## bare TiN(100), one impact of a neutral 25 eV Ar atom, incident along the normal, on a line that passes 1.08 Å from N at the top and 1.12 Å from Ti 0.2 Å below the top, slab at 0 K
r2SCAN molecular dynamics results
remark: not checked against measurements; one trajectory, not a mean
reflected Ar kinetic energy: 3.09 eV
reflected Ar energy as a percentage of its incident energy: 12.3 %
polar exit angle θ<sub>f</sub> of scattered Ar, measured from the normal: 17 degrees
Ar scattering angle on reflection (0 = undeflected): 163 degrees

## amorphous InGaZnO4, reaction In-O + NH3 → In-NH2 + H-O of one molecule with one In-O bond, at one 2.14 Å bond picked as typical, with the attacked In bonded to 6 O, and the leaving O to 1 Ga and 2 In at angles of 120° and 131° to the bond
r2SCAN+rVV10 results
remark: a learned potential made the glass; other bonds change too
ΔZPE of the pre-reaction complex (vs. free molecule + bare glass): 0.17 eV
zero-point energy correction to the reaction energy (relative to the free gas and the empty glass): 0.16 eV

## bare monoclinic-phase HfO<sub>2</sub> (001) substrate, C atom (bonded to 3 C and Ru) of intact adsorbed Ru(EtCp)2, adsorbed at an areal density of 0.95/nm²
r2SCAN+rVV10 results
remark: the surface is metastable, as it has a lower form; partly dissociated, with a bond stretched by over 18%; a bond of the surface opens
smallest bonded C–C distance: 1.44 Å
maximum bond distance r<sub>max</sub>(C–C): 1.50 Å
bond distance R(C–Ru): 2.11 Å
vertical distance above the highest heavy atom of the adsorbate-free surface: 3.6 Å

## a-InGaO (In:Ga = 1:2), O atom (bonded to 1 In and 2 Ga at 1.85 to 2.11 Å) (the lower in coupling of 2 such), non-defective cell, melt-quench realization 5
HSE06 on r2SCAN geometries results
remark: such values missed their lab check; a learned potential made the glass
¹⁷O quadrupole coupling C_Q (eQV_zz/h): 5.73 MHz

## alpha-Al<sub>2</sub>O<sub>3</sub>, missing oxygen atom paired with a missing oxygen atom, N↑ − N↓ equivalent to 0 μB at q = 0 and 1 μB at q = -1
HISS results
remark: this method missed its lab check
E(0/-) - E<sub>VBM</sub>: 7.85 eV
E<sub>CBM</sub> - E(0/-): 1.59 eV

## orthorhombic IrSi in Pnma, substitutional copper on the iridium site, rich limits from the elemental reference phases or the onset of spontaneous vacancy formation, neglecting secondary compound phases
RPBE on r2SCAN geometries results
remark: not checked against measurements
defect formation energy of dissolved Cu, Ir-rich chemical potentials, bulk Cu reference: 0.70 eV
defect formation energy of dissolved Cu, Si-rich chemical potentials, bulk Cu reference: -0.63 eV

## zinc-blende SiGe in F-43m, interstitial cobalt, an ordered alloy, charge 0, spin 3/2, about Td symmetry, nucleus: Si with 4 Ge at 2.41 to 2.44 Å and 1 Co at 2.44 Å, 2.44 Å from the atom with the most spin, mean of 4 alike
HSE06 results
remark: the isotropic part lacks core polarization
²⁹Si Fermi contact term: -11.0 MHz
anisotropic HF interaction constant b for ²⁹Si (defined by A∥ = a + 2b): 0.36 MHz

## outward diffusion of H at the Si/Ti-terminated C54-TiSi2(131) surface, axes a < b < c, the most weakly bound atom of an adsorbed layer of 9.5 H atoms/nm² (7 per cell), with the others left on the surface, from its most stable site up to 2.15 Å deep to that on the surface, no tunneling
RPBE + harmonic transition-state theory on rescaled rev-vdW-DF2 geometries and vibrations results
remark: not checked against measurements
log10 k (k in s⁻¹) at 200 °C: 11.1
log10 k (k in s⁻¹) at 300 °C: 11.5
log10 k (k in s⁻¹) at 400 °C: 11.7

## Si(111), with one H on each top Si atom, etch step (*Si)2SiI2 + I(g) → (*Si)SiI3 + *Si• (I• breaking the Si-Si back bond; once the site has reacted with 1 HI), 1.15 nm² cell
RPBE//r2SCAN+rVV10 results
remark: not checked against measurements; without the halogen atom's spin-orbit coupling
E<sub>ads</sub> before reaction (negative = bound): -0.28 eV

## clean Ag(111) surface, band of the rock of CH3 bonded to Si (mixed with the antisymmetric Si-C stretch of CH3 bonded to Si; the 3rd highest in wavenumber of 3 such; 2 modes per cell) at the reacting site after the step SiMe3(NMe2) → SiMe3* + NMe2*, cell area 1.2 nm²
r2SCAN+rVV10 results
remark: not checked against measurements; the product may have lower forms
infrared band strength per cell for out-of-plane polarisation: 0.1 km/mol

## hydroxylated m-ZrO<sub>2</sub>(001) at a bridging OH coverage of 7.5 nm⁻², surface Zr atom (bonded to 6 O, and to O of the adsorbate; 1.1 Å below the adsorbate-free surface's top heavy atom) beside the adsorbed product of the step O-Hf(C5H5)(NMe2)2* + H2O → O-Hf(C5H5)(NMe2)(OH)* + HNMe2 (earlier: HfCp(NMe2)3 binds at O-H and loses NMe2 as HNMe2), adsorbed at an areal density of 0.93/nm²
r2SCAN+rVV10 results
remark: the product may have lower forms
length of the shortest zirconium–oxygen bond: 2.02 Å
largest bonded Zr–O distance: 2.29 Å
substrate–adsorbate bond distance d(Zr–O): 2.27 Å

## atomic Cl on the (110) facet of RhAl terminated by both Al and Rh, precovered with 4.9 AlCl per square nanometre, surface cell area 1.01 nm²
rev-vdW-DF2 results
remark: an adsorbed state may be short-lived
shortest interfacial Cl–Al bond, adsorbate Cl to surface Al: 2.35 Å
shortest interfacial Cl–Rh bond, adsorbate Cl to surface Rh: 2.61 Å

## BH<sub>3</sub>* → BH<sub>2</sub>* + H* step on iridium(111) carrying 2.5 preadsorbed N,N'-dimethylacetamidinate (Me-amd) ligands per nm², 1.61 nm² cell, Me-amd: N,N'-dimethylacetamidinate
rev-vdW-DF2 results
remark: this method missed its lab check on clean surfaces' barriers; no saddle was found on the path; the clean surface's cell may differ in width; the clean surface's value is doubtful; further bonds break past the saddle; the top lies below the separated reactants or products
change in energy of the proposed path's highest point on going from the clean to the covered surface, both measured from the gas: 0.14 eV

## cubic La2O3 in Ia-3, N on O's site
HSE06 results
remark: this charge state isn't settled
shortest N–O bond length, q = +5: 1.25 Å
magnitude of the N displacement from its lattice site for defect charge +5: 2.43 Å
shortest N–O bond length, q = +4: 1.35 Å
magnitude of the N displacement from its lattice site for defect charge +4: 2.38 Å
shortest N–O bond length, q = +2: 1.37 Å
magnitude of the N displacement from its lattice site for defect charge +2: 1.88 Å

## TiI adsorbed on Al-terminated γ-TiAl(110) precovered with 17.5 Al per nm², surface cell area 1.37 nm²
rev-vdW-DF2 results
shortest interfacial Ti–Al bond, adsorbate Ti to surface Al: 2.69 Å
intra-adsorbate Ti–I bond length: 2.58 Å

## tetragonal NbAl<sub>3</sub> in I4/mmm, vacancy-mediated migration of ruthenium, starting from Ru_Al + V_Al, lowest-energy pair with Ru moved to the Nb site
PBEsol on r2SCAN geometries results
remark: not checked against measurements; activation energies built on it missed their lab check
E<sub>m</sub> in the (001) plane: 1.05 eV
upper bound on the 3D migration barrier: 1.64 eV
peak energy of the highest impurity–vacancy exchange step, measured from the most strongly bound impurity–vacancy pair: 1.05 eV

## NH<sub>2</sub>/NH-terminated β-Si<sub>3</sub>N<sub>4</sub>(0001) (6.0 NH<sub>2</sub>/nm², 6.0 NH/nm²), etch step (*N)2(*NH)Si(CH3) + HF(g) + H2O(g) → (*N)2(*NH)SiF + CH4(g) + H2O(g) (HF replacing CH3, with H2O as the proton's relay), 1.50 nm² surface cell
HSE06-D3(BJ)//r2SCAN+rVV10 results
remark: r2SCAN+rVV10 missed its lab check on barriers; a proton is already shared or passed in the adsorbed state
ΔE‡ relative to the adsorbed reactants: 2.18 eV

## hydrogen interstitial (H_i) in amorphous In-W oxide with In:W = 14:1, mean of the samples
DD-PBE0 + transition-state theory with r2SCAN prefactors results
remark: a learned potential made the glass; the activation energy is too high, to judge by measurements on In-Ga-Zn oxides
activation energy of diffusion for the defect in the +1 charge state, 100–400 °C: 1.23 eV

## amorphous Si<sub>2</sub>N<sub>2</sub>O with surface concentrations [NH<sub>2</sub>] = 1.7 nm⁻², [OH] = 3.4 nm⁻² and [NH] = 3.4 nm⁻², etch step (*N)(*O)2Si(NH2) + HCl(g) → (*O)2SiCl(NH2) + *NH (HCl breaking the Si-N back bond), fourfold-coordinated Si, initially 1.63/1.64 Å from its O neighbors and 1.71/1.72 Å from its N neighbors, 1.72 Å bond dissociates, 1.18 nm² simulation cell
r2SCAN+rVV10 results
remark: a proton is already shared or passed in the adsorbed state; one patch of a glass that a learned potential made; one site of one small amorphous model; the surface is metastable, as it has a lower form
zero-point energy correction to the barrier relative to the adsorbed reactant: -0.12 eV
ΔE<sub>ZPE</sub> of adsorption into the pre-reaction state: 0.13 eV

## Ar (one atom) on suspended Stone-Wales-defective graphene
r2SCAN+rVV10 results
remark: r2SCAN+rVV10 missed its lab check on the few such cases measured
energy of physisorption (negative if energetically favourable): -0.109 eV

## ScF<sub>3</sub>(100) surface at its five-coordinated site, ligand transfer F* + HBr → Br* + HF, which hands Br to a top Sc atom (originally bonded to 5 F), 1.62 nm² surface cell
rev-vdW-DF2//r2SCAN+rVV10 results
remark: not checked against measurements
E(most strongly bound state found) − E(separated reactants): -1.14 eV
reaction energy from the deepest bound state found to the separated products: 1.22 eV

## amorphous InGaZnO_x (In/Ga/Zn molar ratio 4/1/1), O atom (bonded to 4 In at 2.12 to 2.35 Å), non-defective cell, melt-quench realization 5
HSE06 on r2SCAN geometries results
remark: such values missed their lab check; a learned potential made the glass
¹⁷O quadrupole coupling C_Q (eQV_zz/h): 2.08 MHz

## vacant O site near the interface of the HfO<sub>2</sub>/SiO<sub>2</sub> stack on the (001) face of Si, within amorphous SiO<sub>2</sub>, 0.8 Å from interface 3 (second SiO<sub>2</sub>/HfO<sub>2</sub> boundary), site bound to 2 Hf + 1 Si
HSE06 results
remark: one site in one model
total spin magnetization in charge state +1: 1 Bohr magnetons
minimum hafnium–hafnium separation across the vacancy in the +1 charge state: 3.19 Å
max. Hirshfeld spin per atom (Hf, q = +1): 0.45 Bohr magnetons

## reaction SiH<sub>3</sub>CH<sub>3</sub>* → SiH<sub>2</sub>CH<sub>3</sub>* + H* on Si-terminated CoSi<sub>2</sub>(111) precovered with 3.4 (EtCp) per nm², surface cell area 1.49 nm²
r2SCAN+rVV10//rev-vdW-DF2 results
remark: the same calculation in rev-vdW-DF2 missed its lab check on clean surfaces' barriers; the layer has a lower arrangement that the search missed; the barrier may be too high, as the path starts above the reactants' lowest state; the clean surface's cell may differ in width; it binds differently on the clean surface
change in apparent activation energy relative to the clean surface, both measured from the gas phase: 1.15 eV

## Ru_i in amorphous As<sub>2</sub>Se<sub>3</sub>, charge state q = +1, electron chemical potential at midgap, average over the cells' most stable sites
PBEsol on r2SCAN geometries results
remark: not checked against measurements; a learned potential made the glass; the guest binds to a flaw of the glass in some cells
incorporation energy with respect to bulk Ru: 0.08 eV
solution energy relative to a free Ru atom: -7.69 eV

## α-cristobalite SiO<sub>2</sub>(101) at a single-silanol coverage of 4.9 groups/nm², etch step (*O)SnF3 + HF(g) + H2O(g) → *OH + H2O(g) + SnF4(g) (HF breaking the last Sn-O back bond, with H2O as the proton's relay; once the site has reacted with 2 HF; Sn in place of the reacting Si atom; the site also has a dative bond to *OH), 1.63 nm² surface cell
HSE06-D3(BJ)//r2SCAN+rVV10 results
remark: r2SCAN+rVV10 missed its lab check on barriers; a barrierless path may exist; a higher saddle may lie on the way; other bonds change too; the saddle covers only a later part of the step; the saddle covers only part of the step
ΔE‡_rev (adsorbed products → TS): 0.69 eV

## TaC in Fm-3m, dissolved Sn, rich limits set by the pure elements or spontaneous vacancies, ignoring other compounds
RPBE on r2SCAN geometries results
remark: the same calculation in r2SCAN missed its lab check
equilibrium E<sub>a</sub> for Ta-vacancy-assisted diffusion from the ground-state site, Ta-rich: 7.38 eV
activation energy for C-vacancy-mediated diffusion at equilibrium under Ta-rich conditions, referenced to the most stable site: 6.19 eV
activation energy for Ta-vacancy-mediated diffusion at equilibrium under C-rich conditions, referenced to the most stable site: 6.97 eV
equilibrium E<sub>a</sub> for C-vacancy-assisted diffusion from the ground-state site, C-rich: 7.44 eV

## V_Ge near the SiO<sub>2</sub>/Si<sub>0.5</sub>Ge<sub>0.5</sub>(001) interface with Si<sub>0.5</sub>Ge<sub>0.5</sub> coherently strained to Si, 4.9 Å into the Si<sub>0.5</sub>Ge<sub>0.5</sub> from interface 1, site bonded to 2 Ge + 2 Si, E<sub>F</sub> at the Si<sub>0.5</sub>Ge<sub>0.5</sub> VBM, vs. Ge
HSE06 results
remark: one site in one model; not checked against measurements
defect formation energy in charge state +1: 3.87 eV
defect formation energy in charge state 0: 3.49 eV
defect formation energy in charge state -1: 3.55 eV

## reaction Sc(acac)3* → Sc(CH3C(O)CHC(CH2)O)(acac)2* + H* on Al/Sc-terminated Al3Sc(111) precovered with 4.9 CH3 per nm², 2.03 nm² cell, acac: acetylacetonate
r2SCAN+rVV10//rev-vdW-DF2 results
remark: the same calculation in rev-vdW-DF2 missed its lab check on clean surfaces' barriers
activation energy from the adsorbed reactant: 1.23 eV

## Nb-segregated Mo(110)/Ti(0001) coincidence interface, one solute per 1.05 nm² of interface, lattice-matched at 15:14 surface cells with a 0.4° twist, mismatch strain of 1.4% and -0.6% taken up by Ti
r2SCAN results
remark: not checked against measurements; an idealized interface, with no sites tried inside the Ti; the partner has distorted; may depend strongly on the coverage
segregation energy at the most stable site, relative to a substitutional site in bulk Mo (negative = favorable segregation): -0.03 eV

## CoCp2 adsorbed on Co/Si-terminated CoSi(100) precovered with 14.1 Si per nm², 1.56 nm² cell
RPBE//rev-vdW-DF2 results
remark: the same calculation in rev-vdW-DF2 missed its lab check on clean surfaces
E<sub>ads</sub> (negative if bound): -0.39 eV
change in adsorption energy relative to the clean surface (positive = weaker binding): -0.12 eV

## gaseous NbF5(OMe2)⁻, doublet, anion of: (dimethyl ether)pentafluoroniobium
ωB97X-D3(BJ) results
widest angle at niobium between Nb–F and Nb–O bonds: 176 degrees